Simulation summary

| formula | space group | method | colour CIELAB (L*) | colour CIELAB (a*) | colour CIELAB (b*) | colour CIELAB (C*) |
|---|---|---|---|---|---|---|
| AgTe2 | Pnnm, No. 58 | r2SCAN+rVV10 | 67 | -2 | -2 | 3 |
| Mn5Mo | F-43m, No. 216 | DFT-r2SCAN | 84 | 1 | 3 | 3 |